First-principles data

With r2SCAN+SOC, we obtain for Mg4Zn3HgF8 (space group R-3m) (remark: doubtful: it includes the strain energy of another functional's geometry) a MgHgF₂–MgZnF₂ mixing energy (R-3m endmembers as reference) of -3.851 meV/atom.